Computed values

When an O atom (bonded to 2 In and 2 Ga; 3.59 Å from the defect) at interstitial H (charge -1; as a hydroxyl; nearest metals Zn at 2.5 Å, Ga at 2.6 Å, In at 2.8 Å, In at 2.9 Å and In at 3.0 Å) in amorphous In-Ga-Zn-O (In:Ga:Zn = 2:3:1) is calculated with r2SCAN (remark: such values missed their lab check; a learned potential made the glass; metals trap two of the electrons, and in HSE06 such forms are almost never as stable as charge +1; includes a lasting rearrangement of the glass; the sign means little, as η is near 1), the ¹⁷O quadrupole coupling C_Q (eQV_zz/h) is -3.08 MHz and the η (EFG) is 0.90.
When an O atom (bonded to 2 Ga and 2 Zn; to 1 In, 1 Ga and 1 Zn without the defect; 1.94 Å from the defect) at an O vacancy (charge +2; the missing O was bonded to 2 Ga and 1 Zn; nearest metals Zn at 1.9 Å, Ga at 2.2 Å, Zn at 2.5 Å, Zn at 2.6 Å and Ga at 2.9 Å) in amorphous In-Ga-Zn-O (In:Ga:Zn = 1:1:2) is calculated with LAK on r2SCAN geometries (remark: such values missed their lab check; a learned potential made the glass; includes a lasting rearrangement of the glass), the ¹⁷O quadrupole coupling C_Q (eQV_zz/h) is 3.69 MHz.
When an O atom (bonded to 3 In and 1 Zn; 3.85 Å from the defect) at an O vacancy (charge 0; the missing O was bonded to 2 In, 1 Ga and 1 Zn; nearest metals Ga at 1.6 Å, Zn at 1.7 Å, In at 2.5 Å, In at 3.2 Å and Ga at 3.8 Å) in InGaZnO4 in a low-density amorphous state at 5.24 g/cm³ is calculated with LAK on r2SCAN geometries (remark: such values missed their lab check; a learned potential made the glass), the ¹⁷O quadrupole coupling C_Q (eQV_zz/h) is 2.19 MHz.
When an O atom (bonded to 2 In and 2 Zn; 3.88 Å from the defect) at interstitial H (charge +1; as a hydroxyl; nearest metals Zn at 2.3 Å, Zn at 2.4 Å, Zn at 2.5 Å, Zn at 2.6 Å and Zn at 2.7 Å) in amorphous indium-zinc oxide (1:3 In:Zn) is calculated with r2SCAN (remark: such values missed their lab check; a learned potential made the glass; the sign means little, as η is near 1), the ¹⁷O quadrupole coupling C_Q (eQV_zz/h) is 2.40 MHz and the η (EFG) is 0.96.
When an O atom (bonded to 2 In and 1 Zn at 1.92 to 2.06 Å) in amorphous In-Ga-Zn-O (In:Ga:Zn = 5:1:3) (quenched sample no. 4, free of defects) is calculated with HSE06 on r2SCAN geometries (remark: such values missed their lab check; a learned potential made the glass), the ¹⁷O quadrupole coupling C_Q (eQV_zz/h) is 4.84 MHz.
We ran r2SCAN on an O atom (bonded to 3 Ga; 2.77 Å from the defect) at an O vacancy holding two H (charge +2; as one H on metal and a hydroxyl; the missing O was bonded to 3 Ga; nearest metals Ga at 1.8 Å, Ga at 1.8 Å, Ga at 2.6 Å, Ga at 3.1 Å and Ga at 3.5 Å) in am-Ga2O3 (remark: such values missed their lab check; a learned potential made the glass) and found that its ¹⁷O quadrupole coupling C_Q (eQV_zz/h) is 6.46 MHz and its η (EFG) is 0.49.
We ran LAK on r2SCAN geometries on an O atom (bonded to 3 In and 1 Zn at 2.13 to 2.19 Å) in amorphous indium-zinc oxide (5:1 In:Zn) (quenched sample no. 2, free of defects) (remark: such values missed their lab check; a learned potential made the glass) and found that its ¹⁷O quadrupole coupling C_Q (eQV_zz/h) is 2.91 MHz.
When an O atom (bonded to 2 In and 1 Zn at 1.89 to 2.07 Å) in amorphous In-Ga-Zn-O (In:Ga:Zn = 2:2:1) (quenched sample no. 2, free of defects) is calculated with r2SCAN (remark: such values missed their lab check; a learned potential made the glass), the ¹⁷O quadrupole coupling C_Q (eQV_zz/h) is 5.91 MHz and the η (EFG) is 0.41.
When an O atom (bonded to 3 In and 1 Zn; 2.75 Å from the defect) at interstitial H (charge -1; as a hydroxyl; nearest metals Zn at 2.5 Å, Ga at 2.5 Å, Zn at 2.5 Å, In at 2.6 Å and In at 2.8 Å) in amorphous In-Ga-Zn oxide (In:Ga:Zn = 3:1:1) is calculated with LAK on r2SCAN geometries (remark: such values missed their lab check; a learned potential made the glass; it may ionize in a larger cell; metals trap two of the electrons, and in HSE06 such forms are almost never as stable as charge +1; includes a lasting rearrangement of the glass), the ¹⁷O quadrupole coupling C_Q (eQV_zz/h) is 2.95 MHz.
We ran LAK on r2SCAN geometries on an O atom (neighbours Zn at 2.03 Å (which has 4 O), Zn at 2.07 Å (4 O), In at 2.10 Å (5 O), In at 2.18 Å (6 O); 2.52 Å from the defect) at an O vacancy holding one H (charge -1; as H on metal; the missing O was bonded to 2 In and 1 Zn; nearest metals In at 1.9 Å, Zn at 2.1 Å, In at 2.2 Å, In at 3.2 Å and Zn at 3.6 Å) in amorphous In-Zn oxide (In:Zn = 1:1) (remark: such values missed their lab check; a learned potential made the glass; the structure isn't a minimum in HSE06; it may ionize in a larger cell; metals trap two of the electrons, and in HSE06 such forms are almost never as stable as charge +1) and found that its ¹⁷O quadrupole coupling C_Q (eQV_zz/h) is 3.16 MHz and its η (EFG) is 0.06.
We ran HSE06 on r2SCAN geometries on an O atom (bonded to 2 In and 1 Ga; 3.33 Å from the defect) at interstitial H (charge -1; as a hydroxyl; nearest metals Ga at 2.4 Å, In at 2.7 Å, In at 2.8 Å, In at 2.8 Å and In at 3.2 Å) in amorphous In-Ga oxide (In:Ga = 2:1) (remark: such values missed their lab check; a learned potential made the glass; it may ionize in a larger cell; metals trap two of the electrons, and in HSE06 such forms are almost never as stable as charge +1) and found that its ¹⁷O quadrupole coupling C_Q (eQV_zz/h) is 5.89 MHz.
We ran LAK on r2SCAN geometries on an O atom (bonded to 3 In and 1 Zn; to 3 In without the defect; 3.58 Å from the defect) at an O vacancy (charge 0; the missing O was bonded to 3 In and 1 Ga; nearest metals In at 1.5 Å, In at 1.9 Å, Ga at 2.4 Å, In at 2.8 Å and Zn at 3.2 Å) in amorphous In-Ga-Zn oxide (In:Ga:Zn = 2:1:1) (remark: such values missed their lab check; a learned potential made the glass; includes a lasting rearrangement of the glass) and found that its ¹⁷O quadrupole coupling C_Q (eQV_zz/h) is 2.74 MHz.
We ran r2SCAN on an O atom (bonded to 1 Ga and 3 Zn; 3.88 Å from the defect) at interstitial H (charge -1; as a hydroxyl; nearest metals Zn at 2.3 Å, Zn at 2.4 Å, Ga at 2.4 Å, Zn at 2.7 Å and Zn at 2.9 Å) in amorphous In-Ga-Zn-O (In:Ga:Zn = 1:3:6) (remark: such values missed their lab check; a learned potential made the glass; metals trap two of the electrons, and in HSE06 such forms are almost never as stable as charge +1; the sign means little, as η is near 1) and found that its ¹⁷O quadrupole coupling C_Q (eQV_zz/h) is -2.63 MHz and its η (EFG) is 0.98.
We ran r2SCAN on an O atom (bonded to 1 In, 1 Ga and 2 Zn at 1.83 to 2.52 Å) in amorphous In-Ga-Zn-O (In:Ga:Zn = 3:1:2) (quenched sample no. 4, free of defects) (remark: such values missed their lab check; a learned potential made the glass) and found that its ¹⁷O quadrupole coupling C_Q (eQV_zz/h) is 2.62 MHz and its η (EFG) is 0.60.
We ran LAK on r2SCAN geometries on an O atom (bonded to 1 In and 2 Ga; to 1 In and 3 Ga without the defect; 2.75 Å from the defect) at an O vacancy holding one H (charge -1; as H on metal; the missing O was bonded to 3 In and 1 Ga; nearest metals In at 2.0 Å, Ga at 2.1 Å, In at 2.2 Å, In at 2.4 Å and Ga at 3.2 Å) in amorphous indium-gallium oxide (1:1 In:Ga) (remark: such values missed their lab check; a learned potential made the glass; it may ionize in a larger cell; metals trap two of the electrons, and in HSE06 such forms are almost never as stable as charge +1) and found that its ¹⁷O quadrupole coupling C_Q (eQV_zz/h) is 3.12 MHz.
We ran LAK on r2SCAN geometries on an O atom (bonded to 1 In, 1 Ga and 1 Zn; 2.75 Å from the defect) at an O vacancy (charge 0; the missing O was bonded to 2 Ga and 1 Zn; nearest metals Ga at 1.4 Å, Ga at 1.6 Å, Zn at 1.7 Å, Ga at 3.1 Å and Ga at 3.5 Å) in amorphous In-Ga-Zn-O (In:Ga:Zn = 1:1:4) (remark: such values missed their lab check; a learned potential made the glass) and found that its ¹⁷O quadrupole coupling C_Q (eQV_zz/h) is 4.47 MHz.
When an O atom (bonded to 2 In and 1 Ga at 1.87 to 2.23 Å) in amorphous In-Ga-Zn-O (In:Ga:Zn = 5:1:6) (quenched sample no. 4, free of defects) is calculated with LAK on r2SCAN geometries (remark: such values missed their lab check; a learned potential made the glass), the ¹⁷O quadrupole coupling C_Q (eQV_zz/h) is 4.77 MHz.
When an O atom (bonded to 1 In, 1 Ga and 1 Zn at 1.86 to 2.11 Å) in amorphous In-Ga-Zn-O (In:Ga:Zn = 2:1:2) (quenched sample no. 4, free of defects) is calculated with r2SCAN with semicore states (remark: such values missed their lab check; a learned potential made the glass), the ¹⁷O quadrupole coupling C_Q (eQV_zz/h) is 4.81 MHz.
When an O atom (bonded to 1 In and 2 Ga; 1.74 Å from the defect) at interstitial H (charge -1; as a hydroxyl; nearest metals Ga at 2.3 Å, Ga at 2.6 Å, Ga at 2.7 Å, In at 2.8 Å and Ga at 3.1 Å) in amorphous indium-gallium oxide (1:2 In:Ga) is calculated with r2SCAN (remark: such values missed their lab check; a learned potential made the glass; metals trap two of the electrons, and in HSE06 such forms are almost never as stable as charge +1; includes a lasting rearrangement of the glass), the ¹⁷O quadrupole coupling C_Q (eQV_zz/h) is 4.35 MHz and the η (EFG) is 0.12.
When an O atom (bonded to 2 Ga and 1 Zn; 3.87 Å from the defect) at interstitial H (charge +1; as a hydroxyl; nearest metals Zn at 2.2 Å, Zn at 2.4 Å, Ga at 2.4 Å, Zn at 2.5 Å and Zn at 2.5 Å) in amorphous In-Ga-Zn-O (In:Ga:Zn = 1:3:2) is calculated with HSE06 on r2SCAN geometries (remark: such values missed their lab check; a learned potential made the glass), the ¹⁷O quadrupole coupling C_Q (eQV_zz/h) is 4.18 MHz.
We ran r2SCAN with semicore states on an O atom (bonded to 3 In and 1 Ga at 1.93 to 2.30 Å) in amorphous indium-gallium oxide (3:1 In:Ga) (quenched sample no. 1, free of defects) (remark: such values missed their lab check; a learned potential made the glass) and found that its ¹⁷O quadrupole coupling C_Q (eQV_zz/h) is 2.58 MHz.
When an O atom (bonded to 1 In, 1 Ga and 1 Zn at 1.79 to 2.11 Å) in amorphous In-Ga-Zn-O (In:Ga:Zn = 1:2:1) (quenched sample no. 4, free of defects) is calculated with r2SCAN (remark: such values missed their lab check; a learned potential made the glass), the ¹⁷O quadrupole coupling C_Q (eQV_zz/h) is 4.81 MHz and the η (EFG) is 0.47.
When an O atom (bonded to 2 In and 1 Zn at 1.92 to 2.06 Å) in amorphous In-Ga-Zn-O (In:Ga:Zn = 4:1:1) (quenched sample no. 2, free of defects) is calculated with HSE06 on r2SCAN geometries (remark: such values missed their lab check; a learned potential made the glass), the ¹⁷O quadrupole coupling C_Q (eQV_zz/h) is 4.80 MHz.
When an O atom (bonded to 3 In; 3.09 Å from the defect) at an O vacancy (charge 0; the missing O was bonded to 3 In; nearest metals In at 1.9 Å, In at 2.4 Å, In at 3.1 Å, In at 3.7 Å and In at 3.8 Å) in am-In2O3 is calculated with LAK on r2SCAN geometries (remark: such values missed their lab check; a learned potential made the glass; the structure isn't a minimum in HSE06; it may ionize in a larger cell; includes a lasting rearrangement of the glass), the ¹⁷O quadrupole coupling C_Q (eQV_zz/h) is -4.30 MHz.